Computed values

O-covered Ir(111) (0.25 ML, fcc sites, 2×2), surface Ir atom (bonded to 9 Ir, and to N of the adsorbate; 1.0 Å below the adsorbate-free surface's top heavy atom) beside intact adsorbed NO, coverage 0.98 per nm² by RPBE ΔSCF on r²SCAN+rVV10 geometries -> Fermi-referenced Ir 4f7/2 XPS binding energy calibrated to a single measured peak 61.59 eV, ΔBE(Ir 4f7/2) vs. the substrate peak 0.78 eV